At the r2SCAN+rVV10 shifted to the HSE06 gap level, YPSe2S2 (P-1) shows a computed absorption onset energy minus bandgap of 0.13 eV, a direct optical absorption onset E_onset at 10 μm⁻¹ of 3.28 eV, a coefficient of direct absorption for 589 nm light of 0.00 per μm and an ideal solar cell efficiency η (thickness L = 0.5 μm, direct absorption) of 9.8 %.
At the r2SCAN+U+rVV10 shifted to the HSE06 gap level, TlMo2O2Cl7 (Pmmn) shows a computed absorption onset energy minus bandgap of 0.33 eV, a direct optical absorption onset E_onset at 10 μm⁻¹ of 3.63 eV, a coefficient of direct absorption for 589 nm light of 0.00 per μm and an ideal solar cell efficiency η (thickness L = 0.5 μm, direct absorption) of 6.4 %.
According to r2SCAN shifted to the HSE06 gap, Cd2PdPuO6 (C2/m, #12) has a computed absorption onset energy minus bandgap of 0.03 eV, a direct optical absorption onset E_onset at 10 μm⁻¹ of 2.20 eV and an ideal solar cell efficiency η (thickness L = 0.5 μm, direct absorption) of 21.4 %.
At the r2SCAN+rVV10 shifted to the HSE06 gap level, RbIn5Br6 (C2/m) shows a computed absorption onset energy minus bandgap of 0.10 eV, a direct optical absorption onset E_onset at 10 μm⁻¹ of 2.96 eV, a coefficient of direct absorption for 589 nm light of 0.00 per μm and an ideal solar cell efficiency η (thickness L = 0.5 μm, direct absorption) of 16.9 %.